First-principles data

Q: What does MS2 give for cadmium monoantimonide (space group Pbca)?
A: The calculated E_g^dir is 0.37 eV.

Task: estimate the r2SCAN with HSE06 band edges result for Hf on Ta's site in Ta2O5 (space group Cm) (site 2a at 0.48 0 0.45, in the growth that favours it most).
Answer: formation energy (charge 0, Fermi level at VBM) 1.87 eV and formation energy (charge -1, Fermi level at VBM) 2.81 eV

Task: estimate the r²SCAN result for Cd2AgCe (space group Fm-3m).
Answer: Ce 5d orbital occupancy per atom 3.2, normalized first moment of the occupied Ce 5d projected density of states about E_F -1.65 eV, Ce 4f orbital occupancy per atom 1.2, normalized first moment of the occupied Ce 4f projected density of states about E_F -0.40 eV, Ag 4d orbital occupancy per atom 9.8 and normalized first moment of the occupied Ag 4d projected density of states about E_F -4.49 eV

Task: estimate the r2SCAN + SOC result for RhCoFe2P2 (space group Pmc2_1).
Answer: orbital magnetic moment of cobalt with spins along the b axis 0.014 μB and m_L(Co) with spins along the c direction 0.011 μB

Q: What does r2SCAN + SOC give for Pt15Mn4Ti (space group P4/mmm)?
A: The magnetic anisotropy constant K is -0.80 MJ/m³ and the magnetocrystalline anisotropy energy is -0.37 meV per magnetic atom.

Q: What does r2SCAN+rVV10 shifted to the HSE06 gap give for C6H5ClN2O2 (space group P-1)?
A: The Abbe number is 5.2.

Q: What does r2SCAN+rVV10 give for tetragonal SnO2(100) with a TaN(10-10) (P-62m) overlayer?
A: The minimum distance across the interface d_min is 1.94 Å and the interface dipole (ID) is -1.25 eV.

Task: estimate the r2SCAN with HSE06 band edges result for a Hf-for-Nb substitution in Nb9O25P (space group I-4) (8g site at (0.11, 0.22, -0.01), under growth conditions most favorable to the defect) (remark: By its imaginary polar vibration the perfect crystal would distort at 0 K, and these numbers are for the undistorted form).
Answer: defect formation energy at mid-gap 0.97 eV

Task: estimate the r2SCAN+U shifted to the HSE06 gap result for TlCeCu2F8 (space group I422).
Answer: ideal solar cell efficiency η (thickness L = 0.5 μm, direct absorption) 10.3 %

Q: What does r2SCAN + SOC give for holes in ZnAl4As4Se (space group R3m)?
A: The maximum PF/τ at 600 K is 16 ×10¹⁰ W/(m K² s) and the maximum PF/τ at 900 K is 33 ×10¹⁰ W/(m K² s).

Task: estimate the r²SCAN result for the 197Au Mössbauer spectrum of La2Rh3AuSb4 (space group P-4m2).
Answer: Mössbauer quadrupole splitting of gold -0.81 mm/s, EFG V_zz (Au) -7.64 ×10²¹ V/m² and electric field gradient asymmetry η at the gold nucleus 0.00

Q: What does r²SCAN give for a neutral Ir vacancy in IrCr3 (space group Pm-3n) (at the Ir-rich extreme)?
A: The ΔE_f is 3.4 eV.